trigonal MoTaN₂ [P-3m1, trigonal], (10-10)-oriented surface, film thickness 7.5 Å by DFT-PBE => work function Φ 4.35 eV
MoVS4 [Pmma], sheet, 2 layers by optB88-vdW => work function Φ 6.21 eV
α-Sr2VO4 [I4/mmm], (001) surface, 6.4 Å film by DFT-PBEsol => work function Φ 1.90 eV
LuZrSb [I4/mmm], (100) surface, 6.4 Å film by DFT-r2SCAN => work function Φ 3.55 eV